The silicon–fluorine complex (Si_La–F_O) in hexagonal La2O3 (charge +1, spin 1/2, on the O site with 6 La at a mean 2.73 Å, about C1 symmetry, nucleus: La with 7 O at 2.33 to 2.77 Å, 6.69 Å from the atom with the most spin) was studied in DD-PBE0 on HSE06 geometries (remark: hardly checked against measurements for such a metal; this charge is never the stable one; the cell is far too small for this state; the orbital term is left out, and may be large; the isotropic part lacks core polarization), where its isotropic part of the ¹³⁹La hyperfine tensor equals 24.8 MHz and its axial component T of the ¹³⁹La A-tensor (A∥ = a_iso + 2T) equals -0.39 MHz.